DFT results

a-In-W-O with an In:W atomic ratio of 14:1 / hybrid DFT (HSE06) (remark: a learned potential made the glass; not checked against measurements) / In contribution to the VBM 5 % / W contribution to the VBM 0 % / O contribution to the VBM 95 %